Calculated properties

Task: estimate the HSE06 result for a Vac_Sn⁰ center (site 3 of 3) in Sn3SiGe4 (Cm) (32 atoms per supercell).
Answer: computed E_gap (HOMO-LUMO) 0.000 eV

Task: estimate the r2SCAN result for GeSiO4 (P2_1).
Answer: lattice parameter a 4.972 Å, cell length b 5.005 Å, c-axis length 6.967 Å, crystal density 3.155 g/cm^3, average nearest-neighbor distance ⟨dNN⟩ 1.659 Å and lattice angle β of the conventional cell 90.16 °

Task: estimate the LDA result for a slab cut parallel to the (110) plane of Au (roughly 9 Å in thickness, outermost Au sites occupied by Ni).
Answer: average DOS within approximately ±0.2 eV of the Fermi level 1.215 states/eV per atom, spin polarization P close to the Fermi level -60.59 % and largest local magnetic moment (spin contribution) 0.487 Bohr magnetons

Q: What does optB86b-vdW give for the (100) surface plane of WGeSi (I4mm) (6.5 Å thin film)?
A: The average DOS within approximately ±0.2 eV of the Fermi level is 0.745 states/eV per atom.

Q: What does r2SCAN give for a Vac_Si⁰ center (site 4 of 7) in Sn2GeSi7 (Imm2) (30-site supercell, all Δμ = 0 relative to the elemental phases)?
A: The defect formation energy is 2.08 eV.

Task: estimate the HSE06@PBE result for a sheet of 1T-HfSe2 (P-3m1) (4 layers).
Answer: E_vac − E_VBM 5.87 eV

Task: estimate the PBE+D3(BJ) result for an atomically thin sheet of In3GaSe4.
Answer: computed band-gap energy 1.42 eV

Q: What does SevenNet-0+D3(BJ) (machine-learned potential) give for Ga2AlN3 (P3m1)?
A: The average volume per atom is 11.1 A^3/atom.

Q: What does HSE06 give for Bi2Sb2Se3Te3 (C2/m) (remark: doubtful: the step to a band edge, which was taken from another method's bands, may not hold here)?
A: The computed band-gap energy is 0.00 eV.

Q: What does PBE give for the (001) surface plane of Mo4GaS8 (F-43m) (9.8 Å thin film)?
A: The average nearest-neighbor distance ⟨dNN⟩ is 2.326 Å, the geometric slab thickness excluding atomic radii is 7.595 Å and the minimum interatomic distance is 2.279 Å.

Q: What does PBE give for ZrTiN2 (P4/mmm)?
A: The heat of formation is -1.68 eV atom⁻¹.

Q: What does MACE-MPA-0+D3(BJ) (machine-learned potential) give for a Vac_La⁰ center in LaSc3N4 (Cmmm) (32-site supercell, all Δμ = 0 relative to the elemental phases)?
A: The defect formation energy is 6.01 eV.

Task: estimate the PBEsol result for a Vac_As⁰ center (6-fold site) in K5SnAs3 (P2_1/c) (36 atoms per supercell).
Answer: cell spin magnetic moment 1.001 Bohr magnetons and largest local magnetic moment (spin contribution) 0.090 Bohr magnetons

Q: What does PBEsol give for the (11-20) surface plane of YAl3N4 (P3m1) (4.9 Å thin film)?
A: The electron affinity is 2.64 eV.

Q: What does PBE give for the (010) surface plane of Al3P2As (Imm2) (5.9 Å thin film)?
A: The E_vac − E_VBM is 5.22 eV.

Task: estimate the PBE result for the (100) surface plane of Ga2AlAs2Sb (I-4m2) (4.2 Å thin film).
Answer: surface energy per unit area 0.45 J/m²

Q: What does PBEsol give for AlMo (P2/m)?
A: The crystal density is 6.709 g/cm^3, the average nearest-neighbor distance ⟨dNN⟩ is 2.645 Å, the lattice parameter a is 2.696 Å, the cell length b is 4.501 Å, the c-axis length is 7.555 Å and the lattice angle β of the conventional cell is 95.31 °.

Task: estimate the r2SCAN+rVV10 result for a neutral O vacancy (site 4 of 4) in CsInMoWO8 (P3m1) (36-atom cell, from the pure elements) (remark: doubtful: it includes the strain energy of another functional's geometry).
Answer: defect formation energy 4.64 eV

Q: What does SevenNet-0 (machine-learned potential) give for MnCoPdNi (Pmm2)?
A: The average volume per atom is 12.6 A^3/atom.

Task: estimate the LDA result for a neutral N interstitial in YSc3In2N6 (Pmm2) (24-atom cell, from the pure elements) (remark: doubtful: it includes the strain energy of another functional's geometry).
Answer: defect formation energy 1.10 eV

Q: What does LDA give for the (10-10) surface plane of Ca2NH (P-3m1) (9.0 Å thin film)?
A: The electron affinity is 1.55 eV.

Q: What does PBEsol give for the (11-20) surface plane of MgCdZnO3 (P3m1) (5.0 Å thin film)?
A: The E_vac − E_VBM is 5.64 eV.

Q: What does LDA give for the (110) surface of Al2CoCu (P4/mmm) (6.0 Å film) (remark: doubtful: it includes the strain energy of another functional's geometry)?
A: The surface energy per unit area is 1.92 J/m².

Task: estimate the PBE result for the (100) surface of ZrNiSi2 (Pmn21) (7.7 Å film).
Answer: WF 4.01 eV